Task: estimate the PET-MAD-S 1.6 (machine-learned potential) result for Sr5Ga5Sn (space group No. 187).
Answer: cell volume per atom 28 Å³/atom

Task: estimate the r2SCAN+D3(BJ) result for ordered SnSe1.25S0.75 (space group No. 6).
Answer: cell volume per atom 25 Å³/atom

Q: What does BEEF-vdW give for Fe2Au5Si (space group Pbam) (remark: not the ground state)?
A: The cell volume per atom is 17 Å³/atom.

Task: estimate the r2SCAN-L result for Cu7Tl (space group No. 225).
Answer: cell volume per atom 13 Å³/atom

Task: estimate the PET-OMat-S (machine-learned potential) result for Pt2Ni3Al5 (space group No. 10) (-1.2% [001] uniaxial strain).
Answer: cell volume per atom 13 Å³/atom

Q: What does DFT (r2SCAN) give for Rh5Co (space group No. 164) (+0.5% (0001) biaxial strain) (remark: doubtful)?
A: The cell volume per atom is 13 Å³/atom.

Task: estimate the DFT (PBEsol) result for WNiP (space group No. 189) (-3.6% [0001] uniaxial strain).
Answer: cell volume per atom 12 Å³/atom

Task: estimate the r2SCAN+D3(BJ)-ATM result for C6H4FNO2 (space group No. 2) (at p = 1.5 GPa).
Answer: cell volume per atom 9 Å³/atom